First-principles data

Compound, Theory, Remark, Standard deviation over sites beside voids of the effective correlation energy U [eV]
an interstitial O2 molecule in amorphous Ga-Zn oxide (Ga:Zn = 5:1), HSE, "a learned potential made the glass; not checked against measurements, and a related check on crystals missed", 0.31